crystal  system  method  remark  result
amorphous SiO2 with 4.1 OH/nm²  reaction O-H* + Ru(PhEt)(Et-chd) → O-Ru(PhEt)(Et-chd·H)* (Ru(PhEt)(Et-chd) = (1-ethyl-1,4-cyclohexadiene)(ethylbenzene)ruthenium) at a full inhibitor layer of (dimethylamino)trimethylsilane (bound by SiMe3(NMe2) + H* → SiC3H9* + C2H7N; 2.8 per nm²), 1.45 nm² cell  optB88-vdW//r2SCAN+rVV10  not checked against measurements; a higher saddle may lie on the way; a spectator ligand has slipped on or left its metal; an unconfirmed saddle; one patch of a glass that a learned potential made; the slab has a lower form  transition-state energy referenced to the reactants at infinite separation 2.76 eV; shift of the transition-state energy by the inhibitor, inhibited less uninhibited surface, each at its best site 3.93 eV
amorphous Si3N4 with 4.3 NH2 and 4.3 NH per nm²  reaction N-H* + Ru(tmm)(CO)3 → N-Ru(CO)3(tmm·H)* (Ru(tmm)(CO)3 = tricarbonyl(trimethylenemethane)ruthenium) at a full inhibitor layer of butyltrihydroxysilane (bound by Si(nBu)(OH)3 + NH2* → SiC4H11O3* + NH3; 3.4 per nm²), 1.16 nm² cell  r2SCAN+rVV10  not checked against measurements; from a constrained structure, not a true saddle; its edge-sharing tetrahedra may be unusually reactive; one patch of a glass that a learned potential made; the slab has a lower form  transition-state energy referenced to the reactants at infinite separation 3.78 eV; activation energy from the adsorbed state 4.33 eV; shift of the transition-state energy by the inhibitor, inhibited less uninhibited surface, each at its best site 3.41 eV
bare Ru(0001)  reaction Hf(NMe2)4 → Hf(NMe2)3* + NMe2* (Hf(NMe2)4 = tetrakis(dimethylamido)hafnium) at a full inhibitor layer of butylamine (bound by BuNH2 → C4H10N* + ½ H2; 2.5 per nm²), 1.57 nm² cell  rev-vdW-DF2//r2SCAN+rVV10  not checked against measurements; from a constrained structure, not a true saddle; the inhibitors move aside, over an unknown barrier  transition-state energy referenced to the reactants at infinite separation 1.99 eV; activation energy from the adsorbed state 2.82 eV; shift of the transition-state energy by the inhibitor, inhibited less uninhibited surface, each at its best site 4.55 eV
bare (110) face of tungsten  reaction Ru(acac)2(CO)2 → C12H13O6Ru* + H* (by C-H scission; Ru(acac)2(CO)2 = bis(acetylacetonato)dicarbonylruthenium), 1.48 nm² cell  optB88-vdW//r2SCAN+rVV10  r2SCAN+rVV10 missed its lab check on barriers; a lower path may exist  transition-state energy referenced to the reactants at infinite separation -3.41 eV